Compound & Space group & Case & Theory & Remark & Change in defect formation energy at -2% biaxial strain in the (001) plane for charge state +1, with the Fermi level at the VBM [meV] \\
\hline
wurtzite GaN & P63mc & B on Ga's site next to Fe on Ga's site, in its lowest form at each charge & HSE06 & a charge isn't stable at this strain; not checked against measurements & -188 \\